Computed values

crystal	space group	system	method	remark	substitution energy E_sub [eV]
La2Pd4As3P	P-4m2	Au substituting for Pd (site 1 of 3), 1 in 16	BEEF-vdW	doubtful: it includes the strain energy of another functional's geometry	0.80
Zr5Rh2Pt	Fmmm	Fe substituting for Rh, 1 in 8	HSE06 hybrid DFT	-	2.87
TiSnSe4	No. 164	aluminum dopant on a tin site (Al_Sn), 1 in 6	SG4	doubtful: it includes the strain energy of another functional's geometry	-0.70
AuAgIn	No. 156	lead dopant on an indium site (Pb_In) (site 4 of 4), 1 in 16	PET-OMat-S (machine-learned potential)	-	0.39
Pt2Ag	No. 143	cobalt dopant on a platinum site (Co_Pt) (site 1 of 4), 1 in 24	PET-OMat-S (machine-learned potential)	-	0.44
Sc5Hf3N8	R-3m	F substituting for N (next to 2 Hf and 4 Sc), 1 in 16	HSE06 hybrid DFT	doubtful: it includes the strain energy of another functional's geometry	0.55
Pt5GaP	No. 123	lead dopant on a gallium site (Pb_Ga), 1 in 4	r2SCAN meta-GGA	-	1.75
YScCS	R3m	Pb substituting for Y, 1 in 13	PET-MAD-S 1.6 (machine-learned potential)	-	3.92
Hf3Ta2NbC6	No. 156	scandium dopant on a hafnium site (Sc_Hf) (site 2 of 3), 1 in 9	DFT (PBEsol)	-	0.60
PbSnS2	No. 14	indium dopant on a lead site (In_Pb), 1 in 8	DFT-LDA	doubtful: it includes the strain energy of another functional's geometry	0.58
B3 MgSe	-	germanium dopant on a magnesium site (Ge_Mg), 1 in 27	HSE06 hybrid DFT	-	3.28
Pb2TiNbO6	P4/mmm	Sn substituting for Pb, 1 in 8	OFR2	doubtful: it includes the strain energy of another functional's geometry	0.55
Ga7As4Sb3	P1	Sn substituting for Sb (site 1 of 3), 1 in 6	optB88-vdW	doubtful: it includes the strain energy of another functional's geometry	0.58
Sr2NiZn2P3	P63/mmc	Ba substituting for Sr, 1 in 12	r²SCAN+rVV10	-	0.32
IrO2	P42/mnm	Ga substituting for Ir, 1 in 8	r2SCAN meta-GGA	-	-2.69
A15 Nb3Si	No. 223	germanium dopant on a silicon site (Ge_Si), 1 in 8	DFT (PBEsol)	-	0.33